Calculated properties

According to r²SCAN+rVV10, Se1 Te1 W1 (Pnma) (remark: doubtful: it includes the strain energy of another functional's geometry) has an energy relative to the Pnnm order of 4.831 meV/atom.